{"compound": "LaPd2Ge2", "space_group": "Fmmm", "system": "under +1.6% of biaxial strain in the (110) plane (on the ordered crystal's own axes)", "method": "DFT-PBE", "electronic DOS in a window of about ±0.4 eV centered on the Fermi energy [states/eV per atom]": 0.608}
{"compound": "TiMo2SiC4", "space_group": "P3m1", "system": "point defect Ta_Mo (site 4 of 4), 8.33% Ta", "method": "DFT-PBEsol", "electronic DOS in a window of about ±0.4 eV centered on the Fermi energy [states/eV per atom]": 0.483}
{"compound": "NiAl7", "space_group": "I4/mmm", "system": "point defect Ga_Al (next to 12 Al), 3.57% Ga", "method": "DFT-PBEsol", "electronic DOS in a window of about ±0.4 eV centered on the Fermi energy [states/eV per atom]": 0.347}
{"compound": "Ta2NbN3", "space_group": "P-6", "system": "point defect O_N, 1 in 18", "method": "DFT-r2SCAN", "electronic DOS in a window of about ±0.4 eV centered on the Fermi energy [states/eV per atom]": 0.153}
{"compound": "Mn2IrCoGe2", "space_group": "P-6m2", "system": "point defect Cu_Ir, 1 in 6", "method": "DFT-r2SCAN", "electronic DOS in a window of about ±0.4 eV centered on the Fermi energy [states/eV per atom]": 0.488, "spin polarization near the Fermi level [%]": -16.68, "net spin magnetic moment per cell [Bohr magnetons]": 47.68, "maximum site-projected spin moment [Bohr magnetons]": 3.511}
{"compound": "NbW3S8", "space_group": "P-6m2", "system": "point defect Sb_S (site 3 of 4), 1 in 24", "method": "DFT (LDA)", "remark": "doubtful", "electronic DOS in a window of about ±0.4 eV centered on the Fermi energy [states/eV per atom]": 0.305}
{"compound": "TaSi4C5", "space_group": "P3m1", "method": "DFT-PBEsol", "electronic DOS in a window of about ±0.4 eV centered on the Fermi energy [states/eV per atom]": 0.218}
{"compound": "CdSn2Te3", "space_group": "P-3m1", "system": "neutral point defect Cd_i, 24-atom cell", "method": "SCAN", "electronic DOS in a window of about ±0.4 eV centered on the Fermi energy [states/eV per atom]": 0.231}
{"compound": "anti-CdI2-type Ta2C", "method": "rev-vdW-DF2", "electronic DOS in a window of about ±0.4 eV centered on the Fermi energy [states/eV per atom]": 0.277}
{"compound": "TaTiAl8", "space_group": "P2/m", "method": "WC", "electronic DOS in a window of about ±0.4 eV centered on the Fermi energy [states/eV per atom]": 0.553}
{"compound": "VTaC2", "space_group": "R-3m", "system": "point defect Hf_Ta, 25% Hf", "method": "DFT-PBE", "electronic DOS in a window of about ±0.4 eV centered on the Fermi energy [states/eV per atom]": 0.433}
{"compound": "CaNi2As2", "space_group": "I4/mmm", "system": "Si substituting for As, 1 in 10", "method": "DFT (LDA)", "electronic DOS in a window of about ±0.4 eV centered on the Fermi energy [states/eV per atom]": 0.561}
{"compound": "YCo3B2", "space_group": "P6/mmm", "method": "DFT-PBE", "electronic DOS in a window of about ±0.4 eV centered on the Fermi energy [states/eV per atom]": 0.586}
{"compound": "CsO2", "space_group": "I4/mmm", "system": "neutral O vacancy, under -2% of biaxial strain in the (001) plane, 24-atom cell", "method": "DFT (LDA)", "electronic DOS in a window of about ±0.4 eV centered on the Fermi energy [states/eV per atom]": 1.664}
{"compound": "SnSi3Ge4", "space_group": "P3m1", "method": "DFT (LDA)", "electronic DOS in a window of about ±0.4 eV centered on the Fermi energy [states/eV per atom]": 0.104}
{"compound": "SnGe", "space_group": "I-4m2", "method": "DFT-PBEsol", "electronic DOS in a window of about ±0.4 eV centered on the Fermi energy [states/eV per atom]": 0.443, "ΔH_mix from the I41/amd end members Sn and Ge [meV per atom]": 37.74}
{"compound": "Ta2WMoS8", "space_group": "Pmm2", "system": "neutral point defect Mo_Ta (site 1 of 2), 24-atom cell", "method": "PBE+D3(BJ)", "electronic DOS in a window of about ±0.4 eV centered on the Fermi energy [states/eV per atom]": 0.280}
{"compound": "Hf2S2SeTe", "space_group": "Pm", "method": "DFT-PBE", "electronic DOS in a window of about ±0.4 eV centered on the Fermi energy [states/eV per atom]": 0.331}
{"compound": "WIr2", "space_group": "Fd-3m", "method": "DFT-PBEsol", "electronic DOS in a window of about ±0.4 eV centered on the Fermi energy [states/eV per atom]": 1.137}
{"compound": "BeTiB", "space_group": "P-6m2", "system": "neutral point defect V_Be, 24-atom cell", "method": "DFT-PBE", "electronic DOS in a window of about ±0.4 eV centered on the Fermi energy [states/eV per atom]": 0.514}
{"compound": "bct Sn", "space_group": "I4/mmm", "system": "point defect Pb_Sn, 6.25% Pb", "method": "DFT (LDA)", "remark": "doubtful", "electronic DOS in a window of about ±0.4 eV centered on the Fermi energy [states/eV per atom]": 0.481}
{"compound": "beta-tin Si", "system": "neutral point defect O_i, 32-atom cell", "method": "DFT-PBE", "remark": "doubtful: the k-mesh, or the interpolation on it, may be too coarse", "electronic DOS in a window of about ±0.4 eV centered on the Fermi energy [states/eV per atom]": 0.370}
{"compound": "In2PSb", "space_group": "P3m1", "system": "neutral point defect P_In (next to 1 P and 3 Sb), 36-atom cell", "method": "DFT-r2SCAN", "electronic DOS in a window of about ±0.4 eV centered on the Fermi energy [states/eV per atom]": 0.091}
{"compound": "Si8C7Ge", "space_group": "Pm", "system": "As substituting for C (site 5 of 7), 14.3% As", "method": "PW91", "electronic DOS in a window of about ±0.4 eV centered on the Fermi energy [states/eV per atom]": 0.103}